Computed values

The (010) facet of hafnium titanate (space group Pc) (film 14.2 angstroms in thickness) was studied in HSE, where its ionisation energy equals 8.60 eV.
Within GGA-PBEsol, the (010) facet of VZrSe4 (space group Pc) (film 6.3 angstroms in thickness) is found to have a DOS near E_F (about ±0.2 eV) of 0.520 states/eV per atom, a spin polarization ratio near the Fermi energy of 99.56 % and a largest local spin magnetic moment μ_spin of 0.934 μB.